DFT results

Compound & Symmetry & Method & Result \\
\hline
BaNaBS₃ & #12 & r²SCAN & VB1–VB2 splitting 0.06 eV \\
Ag₂BaSe₂ & #139 & r2SCAN+rVV10 & bulk modulus B0 57 GPa \\
Zn₁₂CuMn₂ & #47 & r²SCAN & mean Mn Bader volume 13.5 Å³; mean Cu Bader volume 13.5 Å³; mean Zn Bader volume 15.0 Å³ \\
C₁₅H₇FO₂ & #2 & r2SCAN+rVV10 & number of 2p electrons per fluorine atom in filled states 5.2; occupied F 2p band centre relative to the VBM -6.37 eV \\
Ir₂TiZr & #123 & r²SCAN & calculated VBM–CBM gap 0.00 eV \\
Y6Ag2Al & Immm & r²SCAN & mean Y Bader volume 23.0 Å³; mean Ag Bader volume 33.3 Å³; mean Al Bader volume 43.5 Å³ \\
Fe4Co & I4/m & r²SCAN & elastic tensor component C16 22.2 GPa \\
BiAu₃Mg₄ & #166 & r²SCAN & reflectivity for light of wavelength 450 nm 70 %; reflectivity for light of wavelength 550 nm 73 %; reflectivity for light of wavelength 633 nm 76 %; reflectivity for light of wavelength 650 nm 77 % \\